| crystal | system | theory | Rh–O(carboxy) WBI | smallest Wiberg bond order among the Rh–OH2 bonds | largest Wiberg index between rhodium and any aqua ligand |
|---|---|---|---|---|---|
| aqueous [Rh(C3H2O4)(H2O)4]⁺ | octahedral, singlet, ligand bound by 2 carboxyl O; ligand, in any protonation state: malonate | ωB97M-V/SMD//B3LYP-D4 with no outer waters | 0.48 | 0.29 | 0.35 |